h-BN [P63/mmc], B on N's site, at the measured lattice, charge +1, spin 1/2, about C1 symmetry; r²SCAN on HSE06 geometries (remark: the state is in doubt); sum of B atomic spin populations: 0.77 electrons; sum of N atomic spin populations: 0.23 electrons
MgO, sodium–boron complex (Na(Mg)–B(Mg)), q = +1, S = 1/2, approximately C1 symmetry; DD-PBE0 on HSE06 geometries; sum of B atomic spin populations: 0.00 electrons; sum of Mg atomic spin populations: -0.01 electrons; sum of Na atomic spin populations: 0.00 electrons; sum of O atomic spin populations: 1.01 electrons